| crystal | symmetry | case | functional | remark | result |
|---|---|---|---|---|---|
| CoCu2Al intermetallic | P4mm, No. 99 | - | DFT (PBEsol) | - | near-Fermi-level density of states (DOS, window half-width ≈ 0.2 eV) 0.508 states/eV per atom; ⟨vF⟩ 3.628 10⁵ m/s; DOS spin polarization near EF 10.35 %; largest on-site spin moment 0.223 Bohr magnetons |
| EuNi2GaSi (europium nickel gallium silicide) | I4mm, No. 107 | - | DFT (PBE) | doubtful | near-Fermi-level density of states (DOS, window half-width ≈ 0.2 eV) 1.255 states/eV per atom; DOS spin polarization near EF 45.05 % |
| D022 TiAl3 | - | - | LAK | - | near-Fermi-level density of states (DOS, window half-width ≈ 0.2 eV) 0.388 states/eV per atom; ⟨vF⟩ 5.211 10⁵ m/s |
| TiNBr | Cmmm, No. 65 | at 6 GPa | revPBE | - | near-Fermi-level density of states (DOS, window half-width ≈ 0.2 eV) 0.281 states/eV per atom |